Simulation summary

Within r2SCAN, the (031) surface of Sc3Se [Pnma] (remark: on (031), with the saddle 0.70 eV below the gas) is found to have a DFT-r2SCAN reaction barrier for NH3 dissociation starting from the free molecule and clean surface of 0.00 eV.
Within PBEsol, the rhombohedral TlPt8Ba3(01-12) surface [R3m, no. 160] is found to have a surface energy σ of 1.1 J m⁻².
Within r²SCAN+rVV10, the monoclinic CsSbCl4(0 0 1) surface [C2/m, no. 12] (remark: about 0.7 eV more on a face of like energy) is found to have an electron affinity χ from a semilocal functional of 1.96 eV and an ionisation potential from a semi-local functional of 5.64 eV.
the hexagonal Pd5La(10-11) surface [P6/mmm, no. 191] was studied in r2SCAN, where its surface energy σ equals 1.5 J m⁻².